Hg3S2Te in P3m1
functional: DFT (PBEsol)
incompressibility: 51 GPa

In3GaAl2As6 in P3m1
functional: PET-OMAD-S (machine-learned potential)
incompressibility: 59 GPa

α-lithium metaaluminate in R-3m
functional: DFT (PBE)
incompressibility: 142 GPa

LaSc3N4 in Cmmm
functional: r2SCAN meta-GGA
incompressibility: 179 GPa

2H-tungsten(IV) selenide
functional: GFN1-xTB (tight binding)
incompressibility: 55 GPa
observed: bulk modulus 72 GPa

Pb2HgS2Te in P3m1
functional: PET-OMAD-S (machine-learned potential)
incompressibility: 24 GPa

TiSi2C3 in I-4m2
functional: PET-OMat-S (machine-learned potential)
incompressibility: 184 GPa

Ag3Cu2In in P-6m2
functional: PET-OMat-S (machine-learned potential)
incompressibility: 86 GPa